DFT results

Formula, Symmetry, Functional, net magnetic moment μ [Bohr magnetons per atom]
tetragonal CuH2Pd3, "P-4m2, #115", DFT-r2SCAN, 0.0
trigonal sodium hexachloroplumbate (Na2PbCl6), "P312, #149", DFT-r2SCAN, 0.0